Calculated properties

orthorhombic Ti3VO8 in C222 | r²SCAN | longest distance from O to its first shell of neighbours 1.982 Å
monoclinic Ba2LaTaO6 in P21/c, biaxial ε∥ = +1.2%, (010) plane | HSE06 | calculated band gap 5.08 eV